{"formula": "LiGdP4O12", "sg": "C2/c", "xc": "DFT-r2SCAN", "formation enthalpy [eV/atom]": -2.66}
{"formula": "β′-lithium zirconium phosphate", "xc": "DFT-r2SCAN", "formation enthalpy [eV/atom]": -2.95}
{"formula": "W2Al5", "sg": "P4/mbm", "xc": "DFT-r2SCAN", "formation enthalpy [eV/atom]": -0.09}
{"formula": "Cs2Li2PuO4", "sg": "C2/m", "xc": "r2SCAN+U", "formation enthalpy [eV/atom]": -2.35}